MgCN2 [P63/mmc]
functional: r2SCAN
lowest zone-centre optic mode frequency (negative when imaginary): 34.67 cm^-1

trigonal BaMgPd2Zn2 [P-3m1]
functional: GAM
average DOS within approximately ±0.2 eV of the Fermi level: 0.478 states/eV per atom

orthorhombic WTa3 [Cmmm]
functional: PBEsol
lowest zone-centre optic mode frequency (negative when imaginary): 74.44 cm^-1
λep: 0.670
mean free path of electrons at 300 K: 5.284 nm

rhombohedral FeMnO3 [R-3]
functional: optPBE-vdW
magnetization M: 0.20 μB/atom

Fe4Al3 [I4/mmm], +3% uniaxial strain along [001]
functional: r2SCAN
magnetization M: 1.34 μB/atom

monoclinic Hf2ZrSnS8 [C2/m]
functional: r2SCAN
computed bandgap: 0.25 eV

tetragonal Au2HgGeTe4 [I-42m]
functional: r2SCAN
formation energy from the elements: -0.07 eV per atom

Au2SnSb [R-3m]
functional: optB88-vdW
volume: 24.7 Å³/atom